Simulation summary

Ba2B3S6Br (R-3c) by hybrid DFT (HSE06) => calculated energy band gap 4.02 eV